Simulation summary

Compound  Space group  Theory  Remark  Result
bismuth copper oxytelluride  P4/nmm, tetragonal  HSE06 with spin–orbit coupling  -  intrinsic a-axis conductivity per unit relaxation time (σa/τ) at T = 300 K 0.063 ×10¹⁸ per Ω m s; intrinsic a-axis conductivity per unit relaxation time (σa/τ) at T = 600 K 1.8 ×10¹⁸ per Ω m s; intrinsic a-axis conductivity per unit relaxation time (σa/τ) at T = 900 K 7.0 ×10¹⁸ per Ω m s; ratio of c-axis electrical conductivity to relaxation time at 300 K without doping 0.021 ×10¹⁸ per Ω m s; ratio of c-axis electrical conductivity to relaxation time at 600 K without doping 0.68 ×10¹⁸ per Ω m s; ratio of c-axis electrical conductivity to relaxation time at 900 K without doping 2.8 ×10¹⁸ per Ω m s
Zn4TeSe2S  I-42m, tetragonal  r2SCAN with spin–orbit coupling  -  intrinsic a-axis conductivity per unit relaxation time (σa/τ) at T = 900 K 7.2e-05 ×10¹⁸ per Ω m s; ratio of c-axis electrical conductivity to relaxation time at 900 K without doping 7.4e-05 ×10¹⁸ per Ω m s
TmNiSb  F-43m  hybrid DFT (HSE06)  -  undoped electrical conductivity over relaxation time at 300 K 0.0023 ×10¹⁸ per Ω m s; undoped electrical conductivity over relaxation time at 600 K 0.29 ×10¹⁸ per Ω m s; undoped electrical conductivity over relaxation time at 900 K 1.8 ×10¹⁸ per Ω m s
BeGeAsP  I212121, orthorhombic  r2SCAN with spin–orbit coupling  The undoped crystal's own electrons and holes change the coefficient by 10 μV/K or more up to 10¹⁸ per cm³ at 900 K, and the second set's often at heavier doping and lower temperature too. Those values hang on the gap, and on giving electrons and holes the same relaxation time. r2SCAN usually makes a gap too narrow. HSE06 gives these bands a gap of 1.32 eV  undoped electrical conductivity over relaxation time at 600 K 0.00063 ×10¹⁸ per Ω m s; undoped electrical conductivity over relaxation time at 900 K 0.026 ×10¹⁸ per Ω m s
Cu2S  P43212  r2SCAN with spin–orbit coupling  The undoped crystal's own electrons and holes change the coefficient by 10 μV/K or more up to 10¹⁹ per cm³ at 900 K, and the second set's often at heavier doping and lower temperature too. Those values, of which some even have their sign reversed, hang on the gap, and on giving electrons and holes the same relaxation time. r2SCAN usually makes a gap too narrow. HSE06 gives these bands a gap of 1.73 eV  intrinsic a-axis conductivity per unit relaxation time (σa/τ) at T = 600 K 0.0019 ×10¹⁸ per Ω m s; intrinsic a-axis conductivity per unit relaxation time (σa/τ) at T = 900 K 0.059 ×10¹⁸ per Ω m s; ratio of c-axis electrical conductivity to relaxation time at 600 K without doping 0.0019 ×10¹⁸ per Ω m s; ratio of c-axis electrical conductivity to relaxation time at 900 K without doping 0.059 ×10¹⁸ per Ω m s
Ag2TeS  Cmc21, orthorhombic  r2SCAN with spin–orbit coupling  The undoped crystal's own electrons and holes change the coefficient by 10 μV/K or more up to 10²⁰ per cm³ at 300 K, up to 10²⁰ at 600 K and up to 10²¹ at 900 K, and the second set's often at heavier doping and lower temperature too. Those values, of which some even have their sign reversed, hang on the overlap, and on giving electrons and holes the same relaxation time. r2SCAN can close a real gap. HSE06 gives these bands no gap  ratio of c-axis electrical conductivity to relaxation time at 300 K without doping 34 ×10¹⁸ per Ω m s; ratio of c-axis electrical conductivity to relaxation time at 600 K without doping 35 ×10¹⁸ per Ω m s; ratio of c-axis electrical conductivity to relaxation time at 900 K without doping 36 ×10¹⁸ per Ω m s
ScIrGe  Pnma  r2SCAN with spin–orbit coupling  The undoped crystal's own electrons and holes change the coefficient by 10 μV/K or more up to 10²¹ per cm³ at 300 K, up to 10²¹ at 600 K and up to 10²¹ at 900 K, and the second set's often at heavier doping and lower temperature too. Those values, of which some even have their sign reversed, hang on the overlap, and on giving electrons and holes the same relaxation time. HSE06 gives these bands no gap  intrinsic a-axis conductivity per unit relaxation time (σa/τ) at T = 300 K 33 ×10¹⁸ per Ω m s; intrinsic a-axis conductivity per unit relaxation time (σa/τ) at T = 600 K 35 ×10¹⁸ per Ω m s; intrinsic a-axis conductivity per unit relaxation time (σa/τ) at T = 900 K 39 ×10¹⁸ per Ω m s; ratio of b-axis electrical conductivity to relaxation time at 300 K without doping 53 ×10¹⁸ per Ω m s; ratio of b-axis electrical conductivity to relaxation time at 600 K without doping 57 ×10¹⁸ per Ω m s; ratio of b-axis electrical conductivity to relaxation time at 900 K without doping 63 ×10¹⁸ per Ω m s
HfCu2Te3  C2/m, monoclinic  HSE06 with spin–orbit coupling  -  σ/τ (undoped, best-conducting axis, 300 K) 0.0016 ×10¹⁸ per Ω m s; σ/τ (undoped, best-conducting axis, 600 K) 0.21 ×10¹⁸ per Ω m s; σ/τ (undoped, best-conducting axis, 900 K) 1.3 ×10¹⁸ per Ω m s; undoped conductivity-to-relaxation-time ratio in the second most conductive principal direction at 300 K 0.00033 ×10¹⁸ per Ω m s; undoped conductivity-to-relaxation-time ratio in the second most conductive principal direction at 600 K 0.043 ×10¹⁸ per Ω m s; undoped conductivity-to-relaxation-time ratio in the second most conductive principal direction at 900 K 0.28 ×10¹⁸ per Ω m s
HfCu2S3  P21/m, monoclinic  r2SCAN with spin–orbit coupling  The undoped crystal's own electrons and holes change the coefficient by 10 μV/K or more up to 10¹⁸ per cm³ at 600 K and up to 10¹⁹ at 900 K, and the second set's often at heavier doping and lower temperature too. Those values hang on the gap, and on giving electrons and holes the same relaxation time. r2SCAN usually makes a gap too narrow. HSE06 gives these bands a gap of 1.40 eV  σ/τ (undoped, best-conducting axis, 600 K) 0.020 ×10¹⁸ per Ω m s; σ/τ (undoped, best-conducting axis, 900 K) 0.33 ×10¹⁸ per Ω m s; undoped conductivity-to-relaxation-time ratio in the second most conductive principal direction at 600 K 0.0045 ×10¹⁸ per Ω m s; undoped conductivity-to-relaxation-time ratio in the second most conductive principal direction at 900 K 0.063 ×10¹⁸ per Ω m s; undoped electrical conductivity normalised by relaxation time τ (third principal axis, 600 K) 0.0019 ×10¹⁸ per Ω m s; undoped electrical conductivity normalised by relaxation time τ (third principal axis, 900 K) 0.035 ×10¹⁸ per Ω m s
SnSrS2  Cm, monoclinic  r2SCAN with spin–orbit coupling  The undoped crystal's own electrons and holes change the coefficient by 10 μV/K or more up to 10¹⁸ per cm³ at 900 K, and the second set's often at heavier doping and lower temperature too. Those values hang on the gap, and on giving electrons and holes the same relaxation time. r2SCAN usually makes a gap too narrow. HSE06 gives these bands a gap of 0.82 eV  σ/τ (undoped, best-conducting axis, 300 K) 1.1e-05 ×10¹⁸ per Ω m s; σ/τ (undoped, best-conducting axis, 600 K) 0.015 ×10¹⁸ per Ω m s; σ/τ (undoped, best-conducting axis, 900 K) 0.22 ×10¹⁸ per Ω m s; undoped conductivity-to-relaxation-time ratio in the second most conductive principal direction at 300 K 6.5e-06 ×10¹⁸ per Ω m s; undoped conductivity-to-relaxation-time ratio in the second most conductive principal direction at 600 K 0.0081 ×10¹⁸ per Ω m s; undoped conductivity-to-relaxation-time ratio in the second most conductive principal direction at 900 K 0.11 ×10¹⁸ per Ω m s
ThOS  P4/nmm  r2SCAN with spin–orbit coupling  -  intrinsic a-axis conductivity per unit relaxation time (σa/τ) at T = 900 K 0.0010 ×10¹⁸ per Ω m s; ratio of c-axis electrical conductivity to relaxation time at 900 K without doping 0.00057 ×10¹⁸ per Ω m s
PdHfSi  Pnma, orthorhombic  HSE06 with spin–orbit coupling  -  ratio of c-axis electrical conductivity to relaxation time at 300 K without doping 14 ×10¹⁸ per Ω m s; ratio of c-axis electrical conductivity to relaxation time at 600 K without doping 19 ×10¹⁸ per Ω m s; ratio of c-axis electrical conductivity to relaxation time at 900 K without doping 26 ×10¹⁸ per Ω m s
LaAsS  Pnma, orthorhombic  r2SCAN with spin–orbit coupling  The undoped crystal's own electrons and holes change the coefficient by 10 μV/K or more up to 10¹⁸ per cm³ at 300 K, up to 10¹⁹ at 600 K and up to 10²⁰ at 900 K, and the second set's often at heavier doping and lower temperature too. Those values, of which some even have their sign reversed, hang on the gap, and on giving electrons and holes the same relaxation time. r2SCAN usually makes a gap too narrow. HSE06 gives these bands a gap of 0.11 eV  ratio of c-axis electrical conductivity to relaxation time at 300 K without doping 0.81 ×10¹⁸ per Ω m s; ratio of c-axis electrical conductivity to relaxation time at 600 K without doping 3.6 ×10¹⁸ per Ω m s; ratio of c-axis electrical conductivity to relaxation time at 900 K without doping 6.8 ×10¹⁸ per Ω m s
Ba3P4  Fdd2, orthorhombic  r2SCAN with spin–orbit coupling  The undoped crystal's own electrons and holes change the coefficient by 10 μV/K or more up to 10¹⁸ per cm³ at 600 K and up to 10¹⁹ at 900 K, and the second set's often at heavier doping and lower temperature too. Those values, of which some even have their sign reversed, hang on the gap, and on giving electrons and holes the same relaxation time. r2SCAN usually makes a gap too narrow. HSE06 gives these bands a gap of 1.09 eV  intrinsic a-axis conductivity per unit relaxation time (σa/τ) at T = 300 K 3.6e-06 ×10¹⁸ per Ω m s; intrinsic a-axis conductivity per unit relaxation time (σa/τ) at T = 600 K 0.0070 ×10¹⁸ per Ω m s; intrinsic a-axis conductivity per unit relaxation time (σa/τ) at T = 900 K 0.12 ×10¹⁸ per Ω m s; ratio of b-axis electrical conductivity to relaxation time at 300 K without doping 3.1e-06 ×10¹⁸ per Ω m s; ratio of b-axis electrical conductivity to relaxation time at 600 K without doping 0.0067 ×10¹⁸ per Ω m s; ratio of b-axis electrical conductivity to relaxation time at 900 K without doping 0.12 ×10¹⁸ per Ω m s
ZnHgSe2  Pmn21, orthorhombic  r2SCAN with spin–orbit coupling  The undoped crystal's own electrons and holes change the coefficient by 10 μV/K or more up to 10¹⁸ per cm³ at 600 K and up to 10¹⁹ at 900 K, and the second set's often at heavier doping and lower temperature too. Those values, of which some even have their sign reversed, hang on the gap, and on giving electrons and holes the same relaxation time. r2SCAN usually makes a gap too narrow. HSE06 gives these bands a gap of 0.81 eV  intrinsic a-axis conductivity per unit relaxation time (σa/τ) at T = 300 K 0.0030 ×10¹⁸ per Ω m s; intrinsic a-axis conductivity per unit relaxation time (σa/τ) at T = 600 K 0.17 ×10¹⁸ per Ω m s; intrinsic a-axis conductivity per unit relaxation time (σa/τ) at T = 900 K 0.76 ×10¹⁸ per Ω m s; ratio of b-axis electrical conductivity to relaxation time at 300 K without doping 0.0017 ×10¹⁸ per Ω m s; ratio of b-axis electrical conductivity to relaxation time at 600 K without doping 0.11 ×10¹⁸ per Ω m s; ratio of b-axis electrical conductivity to relaxation time at 900 K without doping 0.54 ×10¹⁸ per Ω m s
AISe  R3m, rhombohedral  r2SCAN with spin–orbit coupling  The undoped crystal's own electrons and holes change the coefficient by 10 μV/K or more up to 10²⁰ per cm³ at 300 K, up to 10²¹ at 600 K and up to 10²¹ at 900 K, and the second set's often at heavier doping and lower temperature too. Those values, of which some even have their sign reversed, hang on the overlap, and on giving electrons and holes the same relaxation time. r2SCAN can close a real gap. HSE06 gives these bands no gap  undoped electrical conductivity over relaxation time at 300 K 21 ×10¹⁸ per Ω m s; undoped electrical conductivity over relaxation time at 600 K 26 ×10¹⁸ per Ω m s; undoped electrical conductivity over relaxation time at 900 K 31 ×10¹⁸ per Ω m s
Mg2SrSb2  P-3m1, trigonal  r2SCAN with spin–orbit coupling  The undoped crystal's own electrons and holes change the coefficient by 10 μV/K or more up to 10¹⁸ per cm³ at 900 K, and the second set's often at heavier doping and lower temperature too. Those values hang on the gap, and on giving electrons and holes the same relaxation time. r2SCAN usually makes a gap too narrow. HSE06 gives these bands a gap of 1.27 eV  undoped electrical conductivity over relaxation time at 600 K 0.00014 ×10¹⁸ per Ω m s; undoped electrical conductivity over relaxation time at 900 K 0.010 ×10¹⁸ per Ω m s
InHg2AgS4  Cm, monoclinic  HSE06 with spin–orbit coupling  -  undoped electrical conductivity over relaxation time at 600 K 0.0055 ×10¹⁸ per Ω m s; undoped electrical conductivity over relaxation time at 900 K 0.092 ×10¹⁸ per Ω m s
SnTeSe4  P2/m, monoclinic  r2SCAN with spin–orbit coupling  The undoped crystal's own electrons and holes change the coefficient by 10 μV/K or more up to 10²⁰ per cm³ at 300 K, up to 10²⁰ at 600 K and up to 10²¹ at 900 K, and the second set's often at heavier doping and lower temperature too. Those values hang on the overlap, and on giving electrons and holes the same relaxation time. r2SCAN can close a real gap. HSE06 gives these bands a gap of 0.22 eV  undoped electrical conductivity over relaxation time at 300 K 2.8 ×10¹⁸ per Ω m s; undoped electrical conductivity over relaxation time at 600 K 6.1 ×10¹⁸ per Ω m s; undoped electrical conductivity over relaxation time at 900 K 10 ×10¹⁸ per Ω m s
tetradymite-type Sb2Te2Se  -  r2SCAN with spin–orbit coupling  The undoped crystal's own electrons and holes change the coefficient by 10 μV/K or more up to 10¹⁸ per cm³ at 300 K, up to 10¹⁹ at 600 K and up to 10²⁰ at 900 K, and the second set's often at heavier doping and lower temperature too. Those values hang on the gap, and on giving electrons and holes the same relaxation time. r2SCAN usually makes a gap too narrow. HSE06 gives these bands a gap of 0.03 eV  undoped electrical conductivity over relaxation time at 300 K 0.081 ×10¹⁸ per Ω m s; undoped electrical conductivity over relaxation time at 600 K 0.61 ×10¹⁸ per Ω m s; undoped electrical conductivity over relaxation time at 900 K 2.1 ×10¹⁸ per Ω m s
Sb2OSe2  C2/m, monoclinic  HSE06 with spin–orbit coupling  -  undoped electrical conductivity over relaxation time at 900 K 0.0064 ×10¹⁸ per Ω m s
Sn2Ba4O  P21/m, monoclinic  HSE06 with spin–orbit coupling  -  σ/τ (undoped, best-conducting axis, 300 K) 5.4 ×10¹⁸ per Ω m s; σ/τ (undoped, best-conducting axis, 600 K) 12 ×10¹⁸ per Ω m s; σ/τ (undoped, best-conducting axis, 900 K) 18 ×10¹⁸ per Ω m s; undoped conductivity-to-relaxation-time ratio in the second most conductive principal direction at 300 K 4.3 ×10¹⁸ per Ω m s; undoped conductivity-to-relaxation-time ratio in the second most conductive principal direction at 600 K 7.1 ×10¹⁸ per Ω m s; undoped conductivity-to-relaxation-time ratio in the second most conductive principal direction at 900 K 9.9 ×10¹⁸ per Ω m s
perovskite SrHfS3  Pnma  r2SCAN with spin–orbit coupling  -  intrinsic a-axis conductivity per unit relaxation time (σa/τ) at T = 900 K 0.00019 ×10¹⁸ per Ω m s; ratio of b-axis electrical conductivity to relaxation time at 900 K without doping 0.00024 ×10¹⁸ per Ω m s; ratio of c-axis electrical conductivity to relaxation time at 900 K without doping 0.00017 ×10¹⁸ per Ω m s
Y3Ag3SnS8  R-3m  r2SCAN with spin–orbit coupling  The undoped crystal's own electrons and holes change the coefficient by 10 μV/K or more up to 10¹⁹ per cm³ at 600 K and up to 10²⁰ at 900 K, and the second set's often at heavier doping and lower temperature too. Those values, of which some even have their sign reversed, hang on the gap, and on giving electrons and holes the same relaxation time. r2SCAN usually makes a gap too narrow. HSE06 gives these bands a gap of 1.05 eV  undoped electrical conductivity over relaxation time at 300 K 0.00060 ×10¹⁸ per Ω m s; undoped electrical conductivity over relaxation time at 600 K 0.12 ×10¹⁸ per Ω m s; undoped electrical conductivity over relaxation time at 900 K 0.91 ×10¹⁸ per Ω m s
SnZnCu2Te3Se  Cm, monoclinic  HSE06 with spin–orbit coupling  -  undoped electrical conductivity over relaxation time at 300 K 0.0044 ×10¹⁸ per Ω m s; undoped electrical conductivity over relaxation time at 600 K 0.18 ×10¹⁸ per Ω m s; undoped electrical conductivity over relaxation time at 900 K 0.83 ×10¹⁸ per Ω m s
GaSr3N3  P63/m, hexagonal  HSE06 with spin–orbit coupling  -  undoped electrical conductivity over relaxation time at 900 K 0.0019 ×10¹⁸ per Ω m s
Sb8Te9  R-3m, rhombohedral  r2SCAN with spin–orbit coupling  The undoped crystal's own electrons and holes change the coefficient by 10 μV/K or more up to 10¹⁹ per cm³ at 300 K, up to 10²⁰ at 600 K and up to 10²⁰ at 900 K, and the second set's often at heavier doping and lower temperature too. Those values, of which some even have their sign reversed, hang on the overlap, and on giving electrons and holes the same relaxation time. r2SCAN can close a real gap. HSE06 gives these bands no gap  intrinsic a-axis conductivity per unit relaxation time (σa/τ) at T = 300 K 4.6 ×10¹⁸ per Ω m s; intrinsic a-axis conductivity per unit relaxation time (σa/τ) at T = 600 K 7.3 ×10¹⁸ per Ω m s; intrinsic a-axis conductivity per unit relaxation time (σa/τ) at T = 900 K 10 ×10¹⁸ per Ω m s
Rh2CaB2  Fddd, orthorhombic  HSE06 with spin–orbit coupling  -  intrinsic a-axis conductivity per unit relaxation time (σa/τ) at T = 300 K 110 ×10¹⁸ per Ω m s; intrinsic a-axis conductivity per unit relaxation time (σa/τ) at T = 600 K 110 ×10¹⁸ per Ω m s; intrinsic a-axis conductivity per unit relaxation time (σa/τ) at T = 900 K 110 ×10¹⁸ per Ω m s; ratio of b-axis electrical conductivity to relaxation time at 300 K without doping 130 ×10¹⁸ per Ω m s; ratio of b-axis electrical conductivity to relaxation time at 600 K without doping 130 ×10¹⁸ per Ω m s; ratio of b-axis electrical conductivity to relaxation time at 900 K without doping 140 ×10¹⁸ per Ω m s
Sr6Se5  C2/m, monoclinic  r2SCAN with spin–orbit coupling  The undoped crystal's own electrons and holes change the coefficient by 10 μV/K or more up to 10¹⁸ per cm³ at 300 K, up to 10²⁰ at 600 K and up to 10²⁰ at 900 K, and the second set's often at heavier doping and lower temperature too. Those values, of which some even have their sign reversed, hang on the gap, and on giving electrons and holes the same relaxation time. r2SCAN usually makes a gap too narrow. HSE06 gives these bands a gap of 0.71 eV  σ/τ (undoped, best-conducting axis, 300 K) 0.0022 ×10¹⁸ per Ω m s; σ/τ (undoped, best-conducting axis, 600 K) 0.34 ×10¹⁸ per Ω m s; σ/τ (undoped, best-conducting axis, 900 K) 2.0 ×10¹⁸ per Ω m s; undoped conductivity-to-relaxation-time ratio in the second most conductive principal direction at 300 K 0.0020 ×10¹⁸ per Ω m s; undoped conductivity-to-relaxation-time ratio in the second most conductive principal direction at 600 K 0.32 ×10¹⁸ per Ω m s; undoped conductivity-to-relaxation-time ratio in the second most conductive principal direction at 900 K 1.9 ×10¹⁸ per Ω m s
PtScP  Pnma, orthorhombic  HSE06 with spin–orbit coupling  -  undoped electrical conductivity over relaxation time at 300 K 25 ×10¹⁸ per Ω m s; undoped electrical conductivity over relaxation time at 600 K 27 ×10¹⁸ per Ω m s; undoped electrical conductivity over relaxation time at 900 K 31 ×10¹⁸ per Ω m s
3R-ZrCl2  R3m  r2SCAN with spin–orbit coupling  The undoped crystal's own electrons and holes change the coefficient by 10 μV/K or more up to 10¹⁸ per cm³ at 900 K, and the second set's often at heavier doping and lower temperature too. Those values hang on the gap, and on giving electrons and holes the same relaxation time. r2SCAN usually makes a gap too narrow. HSE06 gives these bands a gap of 1.36 eV  intrinsic a-axis conductivity per unit relaxation time (σa/τ) at T = 600 K 0.0015 ×10¹⁸ per Ω m s; intrinsic a-axis conductivity per unit relaxation time (σa/τ) at T = 900 K 0.065 ×10¹⁸ per Ω m s; ratio of c-axis electrical conductivity to relaxation time at 600 K without doping 0.00047 ×10¹⁸ per Ω m s; ratio of c-axis electrical conductivity to relaxation time at 900 K without doping 0.019 ×10¹⁸ per Ω m s
stannite SnBeCu2S4  -  r2SCAN with spin–orbit coupling  The undoped crystal's own electrons and holes change the coefficient by 10 μV/K or more up to 10¹⁹ per cm³ at 600 K and up to 10²⁰ at 900 K, and the second set's often at heavier doping and lower temperature too. Those values, of which some even have their sign reversed, hang on the gap, and on giving electrons and holes the same relaxation time. r2SCAN usually makes a gap too narrow. HSE06 gives these bands a gap of 1.16 eV  intrinsic a-axis conductivity per unit relaxation time (σa/τ) at T = 300 K 0.0029 ×10¹⁸ per Ω m s; intrinsic a-axis conductivity per unit relaxation time (σa/τ) at T = 600 K 0.22 ×10¹⁸ per Ω m s; intrinsic a-axis conductivity per unit relaxation time (σa/τ) at T = 900 K 1.3 ×10¹⁸ per Ω m s; ratio of c-axis electrical conductivity to relaxation time at 300 K without doping 0.0015 ×10¹⁸ per Ω m s; ratio of c-axis electrical conductivity to relaxation time at 600 K without doping 0.10 ×10¹⁸ per Ω m s; ratio of c-axis electrical conductivity to relaxation time at 900 K without doping 0.53 ×10¹⁸ per Ω m s